formula, symmetry, system, theory, magnetic moment [μB/atom]
Mn2CoSn3, Cmmm, -, AM05, 0.83
CoCdF5, Immm, moments aligned ferromagnetically, HSE06, 0.57
CrCs2ClBr5, I4mm, moments aligned ferromagnetically, r²SCAN, 0.23
Co3Fe2Pd2, R3m, -, r²SCAN, 1.75